We ran rev-vdW-DF2 on tricarbonyl(2,3-dimethylbutadiene)ruthenium adsorbed on bare TiN(100) (intact molecule, surface coverage 0.86 nm^-2) and found that its closest bonding distance of adsorbate O to surface Ti is 2.16 Å.